GFN1-xTB (tight binding) run on AlB₅N₃P₃ [Amm2] finished: volume = 12.5 Å³/atom